Computed values

| Crystal | Symmetry | Case | Theory | Remark | Mean Si–As distance over 4 neighbors of the defect Si atom in a 64-site cell with one k-point [Å] |
|---|---|---|---|---|---|
| zinc-blende AlAs | F-43m | Si on Al's site next to a vacancy of Al, charge 0, Cs symmetry | PBEsol at r²SCAN's lattice | the ground state's spin is unsure | 2.405 |